DFT results

formula	method	remark	thermochemical threshold energy at 0 K [eV]
the gas-phase dissociative ionization e⁻ + phenol → C6H5O⁺ (SMILES Oc1[c]cccc1) + H + 2 e⁻	ωB97M-V//ωB97X-D3(BJ)	-	13.24
dissociative ionization of gaseous ReOF2 into ReOF + F⁺ + 2 e⁻ by electron impact	ωB97M-V//ωB97X-D3(BJ)	not checked against measurements	22.88
gas-phase dissociative ionization e⁻ + LaH(OMe)2 → LaH(OMe) + OCH3⁺ (rearranged) + 2 e⁻	ωB97M-V//ωB97X-D3(BJ)	not checked against measurements	12.00
gas-phase ion-pair formation e⁻ + Zr(NH2)3(NMe2) → Zr(NH2)2(NMe2)⁺ + NH2⁻ + e⁻	PBE0-D3(BJ)//ωB97X-D3(BJ)	not checked against measurements	9.03
the gas-phase dissociative electron attachment e⁻ + Ga(SH) → Ga⁻ + SH	r²SCAN-D4//ωB97X-D3(BJ)	not checked against measurements; an atom's spin-orbit lowering may be too small	3.14
gas-phase dissociative ionization e⁻ + HfMe(NMe2) → HfMe⁺ + NMe2 + 2 e⁻	r²SCAN-D4//ωB97X-D3(BJ)	not checked against measurements; the spin-orbit correction may lower a closed shell slightly too much	10.20
dissociative attachment of a free electron to IrCl2Br2 (gas phase, products IrCl2Br⁻ and Br)	PBE0-D3(BJ)//ωB97X-D3(BJ)	not checked against measurements; a ground state's spin is unsure	-1.44
gas-phase dissociative ionization e⁻ + SnCl2(PMe3) → SnCl(PMe3)⁺ + Cl + 2 e⁻	r²SCAN-D4//ωB97X-D3(BJ)	not checked against measurements	9.99